Computed values

| Crystal | Symmetry | Functional | Distance between the nearest copper and fluorine atoms [Å] | Distance between the nearest cesium and fluorine atoms [Å] |
|---|---|---|---|---|
| cesium copper fluoride Cs4Cu3F10 | C2, No. 5 | r²SCAN | 1.88 | 3.01 |